Crystal	Space group	Case	Theory	Remark	Electron affinity (EA) [eV]
SnSc2MgO6	-	(10-10) thin film, ~9 Å thick, indexed on the ordered crystal's axes	GGA-PBEsol	-	4.04
ZnSi2O5	Cmcm	(001) face, slab thickness = 9.7 Å	GGA-PBEsol	-	4.46
ReMoTaS6	-	Mo(S)^0 defect (next to 1 Re and 2 Ta) in a sheet, 27-atom supercell	HSEsol	doubtful	4.57
Ga4HgSb4Te	R3m	(11-20) face, slab thickness = 8.7 Å	HSE	-	3.86
ScRbS2	-	(11-20) thin film, ≈10 Å thick, Rb → Cs substitution at the outermost Rb sites	HSE	-	1.82
InSbSe3	-	isolated sheet	GGA-PBEsol	doubtful	4.64
Al4PAs3	P3m1	(11-20) surface, 6.0 Å film	r²SCAN	-	4.35
CuSrAs	P63/mmc	(11-20) face, slab thickness = 8.4 Å	MGGAC	-	2.44
LiCN4H2O	P-1	isolated sheet, number of layers: 2	HSE12	-	0.71
TeSe2	C2	isolated sheet, 1L	HSE06+D3	-	3.40
Hf3Se4Te2	C2/m	isolated sheet, 1L	HSE06+D3	-	4.72
SnBa3Cl2	Immm	(001) face, slab thickness = 13.7 Å	HSE03	doubtful: this k-mesh is coarse for a metal	1.33
BiSrLi	Pnma	(100) face, slab thickness = 4.0 Å	MVS	-	1.06
Al5P2AsSb2	Imm2	(100) face, slab thickness = 4.1 Å	HSE	-	3.49
CsY2TlSe4	P-6m2	(11-20) surface, 8.3 Å film	optPBE-vdW	-	2.58
Na5H4F	C2/m	(100) surface, 9.7 Å film	HSE	-	1.77
CdPb5S6	C2/m	(010) face, slab thickness = 18.5 Å	HSE	-	3.59
SrPdF6	R-3m	(11-20) surface, 7.3 Å film	optB88-vdW	-	6.38
LiLuS2	I41/amd	(001) surface, 8.1 Å film	N12	-	2.78
Fe2PVO7	-	(010) film, about 8 Å thick ({11-20} on the underlying hexagonal axes), with Se for the outermost O	HSE	-	4.95
HgK2Te2	C2/m	(010) face, slab thickness = 14.1 Å	r²SCAN	-	2.82
Cs2Sb2Al2O7	P-3m1	(10-10) face, slab thickness = 9.9 Å	BLYP	-	2.42
CsPSSe2	Immm	(110) face, slab thickness = 17.0 Å	GGA-PBEsol	-	3.53
SnGe2Se2Te	Cmc21	(110) face, slab thickness = 17.1 Å	LDA	-	3.95
NbZrO4	I41md	(110) face, slab thickness = 9.6 Å	LDA	-	4.25
SbInSeTe2	R3m	isolated sheet, 1L	LDA	doubtful	4.51
SnSrS2	P21/m	(010) face, slab thickness = 6.2 Å	GGA-PBEsol	-	3.82
NbS3-I	P-1	isolated sheet, number of layers: 2	r2SCAN+D3(BJ)	-	4.44
YAP (AlYO3)	-	(001) face, slab thickness = 5.2 Å	BEEF-vdW	-	2.78
ZnPdF6	R-3	(11-20) face, slab thickness = 12.5 Å	TASK	-	7.86
Cu2CdGeS4	I-42m	(100) surface, 13.6 Å film	GGA-PBEsol	-	5.11
Cd3Mg2Se2Te3	Cm	(010) face, slab thickness = 6.7 Å	BEEF-vdW	-	3.92